HISS gives the (101) face of Rh₂YZn₂ (P4/mbm, No. 127) (11.2 Å thick film) a work function φ of 3.28 eV. r2SCAN meta-GGA predicts that the (100) face of AsBaGePd₂ (I4/mmm, No. 139) (8.8 Å thick film) has a density of states N(E) averaged over approximately EF ± 0.2 eV of 0.467 states/eV per atom.